First-principles data

When tetragonal CsNaMgSe2 [I-4m2] is calculated with r²SCAN+rVV10, the median optical transition energy is 6.361 eV.
We ran r2SCAN meta-GGA on tetragonal RbNa2OCl [P4/mbm] and found that its median optical transition energy is 8.655 eV.